DFT results

At the r2SCAN+rVV10 level, Cs2KMg2I7 (I4/mmm) shows a per-atom electron population of the occupied Cs(5p) states of 6.0, a DOS-weighted average of E − E_VBM over occupied Cs 5p states of -7.55 eV, a per-atom electron population of the occupied K(3p) states of 6.0, a DOS-weighted average of E − E_VBM over occupied K 3p states of -13.32 eV, a per-atom electron population of the occupied I(5p) states of 5.7 and a DOS-weighted average of E − E_VBM over occupied I 5p states of -1.42 eV.
According to r2SCAN+rVV10, BaAgAs (P-6m2) has a per-atom electron population of the occupied As(4p) states of 4.6 and an arsenic 4p band centre (filled states only, Fermi level at zero) of -2.47 eV.
According to r2SCAN, AmHP4O12 (#2) has a per-atom electron population of the occupied Am(6d) states of 1.1, a DOS-weighted average of E − E_VBM over occupied Am 6d states of -5.58 eV, a per-atom electron population of the occupied Am(5f) states of 6.2, a DOS-weighted average of E − E_VBM over occupied Am 5f states of -0.48 eV, a per-atom electron population of the occupied H(1s) states of 0.3 and a DOS-weighted average of E − E_VBM over occupied H 1s states of -9.68 eV.
According to r2SCAN, Ba2TiIrO6 (Fm-3m) has a per-atom electron population of the occupied Ba(5p) states of 5.9, a barium 5p band centre (filled states only, Fermi level at zero) of -11.52 eV, a per-atom electron population of the occupied Ti(3d) states of 2.1, a titanium 3d band centre (filled states only, Fermi level at zero) of -4.31 eV, a per-atom electron population of the occupied Ir(5d) states of 6.7 and an iridium 5d band centre (filled states only, Fermi level at zero) of -3.75 eV.
According to r2SCAN+rVV10, La8Sb3PTe4 (#166) has a per-atom electron population of the occupied La(5d) states of 2.1, a per-atom electron population of the occupied La(4f) states of 0.2, a lanthanum 4f band centre (filled states only, Fermi level at zero) of -2.08 eV, a per-atom electron population of the occupied Sb(5s) states of 1.5, an antimony 5s band centre (filled states only, Fermi level at zero) of -9.26 eV and a per-atom electron population of the occupied Sb(5p) states of 3.7.
According to r2SCAN+rVV10, NaLiNpSe3 (#11) has a per-atom electron population of the occupied Np(6d) states of 2.3, a per-atom electron population of the occupied Np(5f) states of 3.9, a DOS-weighted average of E − E_VBM over occupied Np 5f states of -0.81 eV, a per-atom electron population of the occupied Se(4p) states of 4.7 and a DOS-weighted average of E − E_VBM over occupied Se 4p states of -1.70 eV.
At the r2SCAN level, GdAlO3 (#167) shows a per-atom electron population of the occupied O(2p) states of 5.0 and a DOS-weighted average of E − E_VBM over occupied O 2p states of -2.25 eV.
At the r2SCAN+rVV10 level, Na2ZnGeSe4 (#82) shows a per-atom electron population of the occupied Zn(3d) states of 10, a DOS-weighted average of E − E_VBM over occupied Zn 3d states of -6.22 eV, a per-atom electron population of the occupied Ge(4s) states of 1.3, a DOS-weighted average of E − E_VBM over occupied Ge 4s states of -9.48 eV, a per-atom electron population of the occupied Ge(4p) states of 2.2 and a per-atom electron population of the occupied Se(4p) states of 4.9.
According to r2SCAN, ScHf2Co (#63) has a per-atom electron population of the occupied Sc(3d) states of 1.8, a scandium 3d band centre (filled states only, Fermi level at zero) of -1.39 eV, a per-atom electron population of the occupied Hf(5d) states of 3.2, a hafnium 5d band centre (filled states only, Fermi level at zero) of -1.84 eV, a per-atom electron population of the occupied Co(3d) states of 7.9 and a cobalt 3d band centre (filled states only, Fermi level at zero) of -1.98 eV.
At the r2SCAN level, Rh2CoSn (I4/mmm) shows a per-atom electron population of the occupied Rh(4d) states of 8.5, a rhodium 4d band centre (filled states only, Fermi level at zero) of -2.96 eV, a per-atom electron population of the occupied Co(3d) states of 7.6, a cobalt 3d band centre (filled states only, Fermi level at zero) of -2.54 eV, a per-atom electron population of the occupied Sn(5s) states of 1.3 and a tin 5s band centre (filled states only, Fermi level at zero) of -8.88 eV.
At the r2SCAN level, CeRuB2 (#62) shows a per-atom electron population of the occupied Ce(5d) states of 2.3, a cerium 5d band centre (filled states only, Fermi level at zero) of -3.12 eV, a per-atom electron population of the occupied Ce(4f) states of 1.0, a cerium 4f band centre (filled states only, Fermi level at zero) of -1.21 eV, a per-atom electron population of the occupied Ru(4d) states of 7.1 and a ruthenium 4d band centre (filled states only, Fermi level at zero) of -2.84 eV.
According to r2SCAN+rVV10, Y6IrSb2 (#189) has a per-atom electron population of the occupied Sb(5p) states of 3.9 and an antimony 5p band centre (filled states only, Fermi level at zero) of -3.17 eV.
At the r2SCAN+rVV10 level, RaMg2As2 (#164) shows a per-atom electron population of the occupied As(4s) states of 1.8, a DOS-weighted average of E − E_VBM over occupied As 4s states of -9.50 eV, a per-atom electron population of the occupied As(4p) states of 5.0 and a DOS-weighted average of E − E_VBM over occupied As 4p states of -1.49 eV.
According to r2SCAN+U, PbIn2UBr8 (P-1) has a per-atom electron population of the occupied U(6d) states of 2.2, a per-atom electron population of the occupied U(5f) states of 2.8, a DOS-weighted average of E − E_VBM over occupied U 5f states of -1.23 eV, a per-atom electron population of the occupied Br(4p) states of 5.3 and a DOS-weighted average of E − E_VBM over occupied Br 4p states of -2.38 eV.
According to r2SCAN+U, FeMoO4F (C2/c) has a per-atom electron population of the occupied Fe(3d) states of 5.5, a DOS-weighted average of E − E_VBM over occupied Fe 3d states of -5.49 eV, a per-atom electron population of the occupied Mo(4d) states of 3.4, a DOS-weighted average of E − E_VBM over occupied Mo 4d states of -3.62 eV, a per-atom electron population of the occupied O(2p) states of 4.8 and a DOS-weighted average of E − E_VBM over occupied O 2p states of -2.07 eV.
According to r2SCAN, La4Ni2InGe4 (#12) has a per-atom electron population of the occupied In(5s) states of 1.2, an indium 5s band centre (filled states only, Fermi level at zero) of -5.36 eV, a per-atom electron population of the occupied In(5p) states of 1.9, an indium 5p band centre (filled states only, Fermi level at zero) of -1.98 eV, a per-atom electron population of the occupied Ge(4s) states of 1.4 and a germanium 4s band centre (filled states only, Fermi level at zero) of -8.35 eV.
At the r2SCAN+U level, V2O3F3 (P1) shows a per-atom electron population of the occupied V(3d) states of 2.8, a DOS-weighted average of E − E_VBM over occupied V 3d states of -4.19 eV, a per-atom electron population of the occupied O(2p) states of 4.6, a DOS-weighted average of E − E_VBM over occupied O 2p states of -3.57 eV, a per-atom electron population of the occupied F(2p) states of 5.6 and a DOS-weighted average of E − E_VBM over occupied F 2p states of -4.57 eV.
According to r2SCAN, PdPtZnIn (#216) has a per-atom electron population of the occupied In(5s) states of 1.2, an indium 5s band centre (filled states only, Fermi level at zero) of -6.91 eV, a per-atom electron population of the occupied In(5p) states of 2.5 and an indium 5p band centre (filled states only, Fermi level at zero) of -4.10 eV.
At the r2SCAN level, Hf2AuIn (P4/mmm) shows a per-atom electron population of the occupied Hf(5d) states of 3.1, a hafnium 5d band centre (filled states only, Fermi level at zero) of -2.13 eV, a per-atom electron population of the occupied Au(5d) states of 9.5, a gold 5d band centre (filled states only, Fermi level at zero) of -5.41 eV, a per-atom electron population of the occupied In(5s) states of 1.0 and an indium 5s band centre (filled states only, Fermi level at zero) of -6.38 eV.
According to r2SCAN, Sc4As3Te (#194) has a per-atom electron population of the occupied Sc(3d) states of 1.8, a scandium 3d band centre (filled states only, Fermi level at zero) of -2.98 eV, a per-atom electron population of the occupied As(4s) states of 1.6, an arsenic 4s band centre (filled states only, Fermi level at zero) of -11.29 eV, a per-atom electron population of the occupied As(4p) states of 4.1 and an arsenic 4p band centre (filled states only, Fermi level at zero) of -3.21 eV.
At the r2SCAN level, Pd6Cu5Al (#65) shows a per-atom electron population of the occupied Pd(4d) states of 9.5, a palladium 4d band centre (filled states only, Fermi level at zero) of -2.96 eV, a per-atom electron population of the occupied Cu(3d) states of 9.8, a copper 3d band centre (filled states only, Fermi level at zero) of -2.16 eV, a per-atom electron population of the occupied Al(3p) states of 2.1 and an aluminum 3p band centre (filled states only, Fermi level at zero) of -4.15 eV.
According to r2SCAN+rVV10, Mg2SnI6 (#12) has a per-atom electron population of the occupied Sn(5s) states of 2.0, a DOS-weighted average of E − E_VBM over occupied Sn 5s states of -5.44 eV, a per-atom electron population of the occupied Sn(5p) states of 1.7, a per-atom electron population of the occupied I(5p) states of 5.5 and a DOS-weighted average of E − E_VBM over occupied I 5p states of -2.38 eV.
At the r2SCAN level, ScAu8 (#139) shows a per-atom electron population of the occupied Sc(3d) states of 1.8, a scandium 3d band centre (filled states only, Fermi level at zero) of -3.42 eV, a per-atom electron population of the occupied Au(5d) states of 9.7 and a gold 5d band centre (filled states only, Fermi level at zero) of -4.58 eV.
According to r2SCAN, Bi3O4F (P2/c) has a per-atom electron population of the occupied F(2p) states of 5.7 and a DOS-weighted average of E − E_VBM over occupied F 2p states of -3.65 eV.